DFT results

With PBEsol, we obtain for ZrHf2Ru3 (P4/mmm) a bulk modulus of 208 GPa.